ωB97M-V//ωB97X-D3(BJ) run on gas-phase protolysis TaH3Cp2 + HI → TaH3CpI + CpH (remark: this method missed its lab check on transition metals' reaction enthalpies) finished: ΔH_rxn at 298 K = 82.1 kJ mol⁻¹, Gibbs free energy of reaction at 100 °C and 1 bar = 62.0 kJ mol⁻¹, Gibbs free energy of reaction at 200 °C and 1 bar = 56.9 kJ mol⁻¹, Gibbs free energy of reaction at 300 °C and 1 bar = 52.0 kJ mol⁻¹, Gibbs free energy of reaction at 400 °C and 1 bar = 47.2 kJ mol⁻¹
r²SCAN-D4//ωB97X-D3(BJ) run on reaction of NbF₃I₂ with HI to form NbF₂I₃ and HF in the gas phase (remark: the same calculation in ωB97M-V missed its lab check on transition metals' reaction enthalpies) finished: ΔH_rxn at 298 K = 33.8 kJ mol⁻¹
PW6B95-D3(BJ)//ωB97X-D3(BJ) run on the gas-phase protolysis SiH2I2 + HBr → SiHBrI2 + H2 finished: ΔH_rxn at 298 K = -75.4 kJ mol⁻¹
PBE0-D3(BJ)//ωB97X-D3(BJ) run on reaction of ReCl₅ with SiH₂Cl₂ to form Re(SiHCl₂)Cl₄ and HCl in the gas phase (remark: not checked against measurements; strong spin-orbit coupling is left out; an atom bridges the metal and another atom in the product) finished: ΔH_rxn at 298 K = 30.2 kJ mol⁻¹
CCSD(T)//ωB97X-D3(BJ) run on abstraction IrH(CO)₄(g) + NH₂(g) → Ir(CO)₄(g) + NH₃(g) (remark: the same calculation in ωB97M-V missed its lab check on transition metals' reaction enthalpies; strong spin-orbit coupling is left out) finished: ΔH_rxn at 298 K = -134.8 kJ mol⁻¹
r²SCAN-D4//ωB97X-D3(BJ) run on the gas-phase protolysis SiCl(CH3)3 + CH3SH → Si(CH3)3(SCH3) + HCl finished: ΔH_rxn at 298 K = 49.7 kJ mol⁻¹
PW6B95-D3(BJ)//ωB97X-D3(BJ) run on reaction of SiH(CH₃)₂(NH₂) with NH₃ to form SiH(CH₃)(NH₂)₂ and CH₄ in the gas phase finished: ΔH_rxn at 298 K = -67.4 kJ mol⁻¹
r²SCAN-D4//PBE0-D3(BJ) run on gas-phase reaction CH2CNCCH → CH2CN + CHC (remark: not checked against measurements) finished: enthalpy of reaction at 298 K = 354.5 kJ mol⁻¹
r²SCAN-D4//ωB97X-D3(BJ) run on abstraction SiH₃N(CH₃)₂(g) + CF₃(g) → SiH₂N(CH₃)₂(g) + CHF₃(g) finished: ΔH_rxn at 298 K = -67.8 kJ mol⁻¹
r²SCAN-D4//ωB97X-D3(BJ) run on the gas-phase protolysis RhClF2 + HF → RhF3 + HCl (remark: the same calculation in ωB97M-V missed its lab check on transition metals' reaction enthalpies) finished: ΔH_rxn at 298 K = 80.0 kJ mol⁻¹
PBE0-D3(BJ)//ωB97X-D3(BJ) run on reaction WO₂Cl₂ + CH₃C(O)OH → WO₂(CH₃C(O)O)Cl + HCl in the gas phase (remark: the same calculation in ωB97M-V missed its lab check on transition metals' reaction enthalpies) finished: ΔH_rxn at 298 K = 5.0 kJ mol⁻¹
ωB97M-V//ωB97X-D3(BJ) run on reaction of WCl₆ with PH₃ to form W(PH₂)Cl₅ and HCl in the gas phase (remark: this method missed its lab check on transition metals' reaction enthalpies) finished: ΔH_rxn at 298 K = 50.7 kJ mol⁻¹, Gibbs free energy of reaction at 100 °C and 1 bar = 45.0 kJ mol⁻¹, Gibbs free energy of reaction at 200 °C and 1 bar = 43.2 kJ mol⁻¹, Gibbs free energy of reaction at 300 °C and 1 bar = 41.1 kJ mol⁻¹, Gibbs free energy of reaction at 400 °C and 1 bar = 39.0 kJ mol⁻¹
PBE0-D3(BJ)//ωB97X-D3(BJ) run on the gas-phase protolysis Al(NH2)F2 + NH3 → Al(NH2)2F + HF finished: ΔH_rxn at 298 K = 88.0 kJ mol⁻¹
r²SCAN-D4//ωB97X-D3(BJ) run on the gas-phase silylation HfI4 + SiHCl3 → Hf(SiCl3)I3 + HI (remark: not checked against measurements; an atom bridges the metal and another atom in the product) finished: ΔH_rxn at 298 K = 178.4 kJ mol⁻¹
PW6B95-D3(BJ)//ωB97X-D3(BJ) run on gas-phase protolysis Co(acac)2 + HN(CH3)2 → Co(N(CH3)2)(acac) + Hacac, Hacac: acetylacetone (enol), acac: acetylacetonate (remark: the same calculation in ωB97M-V missed its lab check on transition metals' reaction enthalpies) finished: ΔH_rxn at 298 K = 151.7 kJ mol⁻¹
PBE0-D3(BJ)//ωB97X-D3(BJ) run on reaction of Sn(CH₃)₃F with HF to form Sn(CH₃)₂F₂ and CH₄ in the gas phase finished: ΔH_rxn at 298 K = -84.9 kJ mol⁻¹
CCSD(T)//ωB97X-D3(BJ) run on reaction of Sn(CH₃)₂F₂ with HF to form Sn(CH₃)F₃ and CH₄ in the gas phase finished: ΔH_rxn at 298 K = -57.1 kJ mol⁻¹
ωB97M-V//ωB97X-D3(BJ) run on abstraction (PhEt)Ru(C4H6) + O → Ru(cyclo[C(CHCH₃)CHCHCHCHCH])(CH₂CHCHCH₂) + OH in the gas phase, PhEt: ethylbenzene (remark: this method missed its lab check on transition metals' reaction enthalpies) finished: ΔH_rxn at 298 K = -52.3 kJ mol⁻¹, Gibbs free energy of reaction at 100 °C and 1 bar = -63.3 kJ mol⁻¹, Gibbs free energy of reaction at 200 °C and 1 bar = -66.6 kJ mol⁻¹, Gibbs free energy of reaction at 300 °C and 1 bar = -70.2 kJ mol⁻¹, Gibbs free energy of reaction at 400 °C and 1 bar = -73.8 kJ mol⁻¹
PW6B95-D3(BJ)//ωB97X-D3(BJ) run on oxidative addition reaction Mo(C₆H₆)(CO)₂ + SiH₂Cl₂ → MoH(SiHCl₂)(C₆H₆)(CO)₂ in the gas phase (remark: the same calculation in ωB97M-V missed its lab check on transition metals' reaction enthalpies; the bond is only partly broken in the product) finished: ΔH_rxn at 298 K = -164.2 kJ mol⁻¹
ωB97M-V//ωB97X-D3(BJ) run on gas-phase oxidative addition Ir(EtCp)(CO) + SiH2Cl2 → Ir(SiH2Cl)(EtCp)Cl(CO) (remark: this method missed its lab check on transition metals' reaction enthalpies; strong spin-orbit coupling is left out) finished: ΔH_rxn at 298 K = -227.5 kJ mol⁻¹, Gibbs free energy of reaction at 100 °C and 1 bar = -152.2 kJ mol⁻¹, Gibbs free energy of reaction at 200 °C and 1 bar = -131.5 kJ mol⁻¹, Gibbs free energy of reaction at 300 °C and 1 bar = -110.9 kJ mol⁻¹, Gibbs free energy of reaction at 400 °C and 1 bar = -90.3 kJ mol⁻¹
PBE0-D3(BJ)//ωB97X-D3(BJ) run on abstraction ZrF₄(g) + SiCl₃(g) → ZrF₃(g) + SiCl₃F(g) (remark: the same calculation in ωB97M-V missed its lab check on transition metals' reaction enthalpies) finished: ΔH_rxn at 298 K = 17.3 kJ mol⁻¹
ωB97M-V//ωB97X-D3(BJ) run on gas-phase ligand exchange Rh(acac)(cod) + SiH(CH3)3 → RhH(cod) + Si(CH3)3(OC(CH3)(CHC(CH3)(O))), acac: acetylacetonate, cod: 1,5-cyclooctadiene (remark: not checked against measurements) finished: ΔH_rxn at 298 K = 125.3 kJ mol⁻¹, Gibbs free energy of reaction at 100 °C and 1 bar = 109.6 kJ mol⁻¹, Gibbs free energy of reaction at 200 °C and 1 bar = 105.7 kJ mol⁻¹, Gibbs free energy of reaction at 300 °C and 1 bar = 101.9 kJ mol⁻¹, Gibbs free energy of reaction at 400 °C and 1 bar = 98.0 kJ mol⁻¹
ωB97M-V//ωB97X-D3(BJ) run on gas-phase ligand exchange CuI + Al(N(CH3)2)3 → Cu(N(CH3)2) + Al(N(CH3)2)2I (remark: not checked against measurements) finished: ΔH_rxn at 298 K = 125.8 kJ mol⁻¹, Gibbs free energy of reaction at 100 °C and 1 bar = 113.2 kJ mol⁻¹, Gibbs free energy of reaction at 200 °C and 1 bar = 109.7 kJ mol⁻¹, Gibbs free energy of reaction at 300 °C and 1 bar = 106.2 kJ mol⁻¹, Gibbs free energy of reaction at 400 °C and 1 bar = 102.8 kJ mol⁻¹
PW6B95-D3(BJ)//ωB97X-D3(BJ) run on ligand redistribution RhH(CO)₄(g) + In(CH₃)₃(g) → Rh(CH₃)(CO)₄(g) + InH(CH₃)₂(g) (remark: not checked against measurements) finished: ΔH_rxn at 298 K = 48.9 kJ mol⁻¹